DFT results

We ran ωB97M-V//ωB97X-D3(BJ) on the gas-phase abstraction Cu(iPr-amd) + H → Cu(CH3CH(CH2)NC(CH3)NCH(CH3)CH3) + H2 (iPr-amd: N,N'-diisopropylacetamidinate) (remark: this method missed its lab check on transition metals' reaction enthalpies) and found that its molar Gibbs energy change on reaction at 400 °C and a pressure of 1 bar is -42.3 kJ mol⁻¹.